compound	space group	system	functional	remark	result
Ir7 Ni1	#12	-1.2% biaxial strain parallel to (100)	GGA-PBEsol	-	density of states within about 0.2 eV of the Fermi level 1.059 states/eV per atom; energy relative to the unstrained cell 10.30 meV/atom; mean in-plane stress, positive in tension -10.35 GPa
NbN	P63/mmc	on the lattice of HfN	GGA-PBE	-	density of states within about 0.2 eV of the Fermi level 0.314 states/eV per atom
Co5 Fe2	#139	-0.5% biaxial strain parallel to (001)	r²SCAN	-	density of states within about 0.2 eV of the Fermi level 0.771 states/eV per atom; spin polarisation near the Fermi level -64.52 %; largest spin moment on one atom 2.854 μB
hcp Ag	-	-	r²SCAN	-	density of states within about 0.2 eV of the Fermi level 0.268 states/eV per atom; mean Fermi velocity 14.26 10⁵ m/s
rock-salt TaC	Fm-3m	-	r²SCAN	-	density of states within about 0.2 eV of the Fermi level 0.304 states/eV per atom; mean Fermi velocity 9.999 10⁵ m/s
N1 P1 Ti2	#123	pressurized to 3 GPa	LDA	-	density of states within about 0.2 eV of the Fermi level 0.564 states/eV per atom; mean Fermi velocity 5.213 10⁵ m/s
Ag4 Ni1 Pd1 Sn2	#6	+1% biaxial strain parallel to (001)	GGA-PBEsol	-	density of states within about 0.2 eV of the Fermi level 0.410 states/eV per atom; energy relative to the unstrained cell 0.675 meV/atom; mean in-plane stress, positive in tension 1.363 GPa
N2 V1 Zr1	#123	uniaxially strained by +2.25% along [110]	GGA-PBEsol	-	density of states within about 0.2 eV of the Fermi level 0.752 states/eV per atom; mean Fermi velocity 4.073 10⁵ m/s; spin polarisation near the Fermi level 38.03 %; largest spin moment on one atom 0.832 μB; energy relative to the unstrained cell 7.824 meV/atom; uniaxial stress, positive in tension 10.35 GPa
Co2 Ge1 Ni2 Si3	#6	uniaxially strained by +2% along [001]	GGA-PBEsol	-	density of states within about 0.2 eV of the Fermi level 0.349 states/eV per atom; energy relative to the unstrained cell 2.467 meV/atom; uniaxial stress, positive in tension 3.274 GPa
Cd1 Mg2 Se4 Zn1	#123	-2.25% biaxial strain parallel to (110)	r²SCAN	doubtful	density of states within about 0.2 eV of the Fermi level 0.061 states/eV per atom
Mo1 N2 Nb1	#156	-	r²SCAN	-	density of states within about 0.2 eV of the Fermi level 0.312 states/eV per atom
Fe2 Mn1	#65	-	GGA-PBE	-	density of states within about 0.2 eV of the Fermi level 1.121 states/eV per atom; spin polarisation near the Fermi level 49.17 %; largest spin moment on one atom 2.260 μB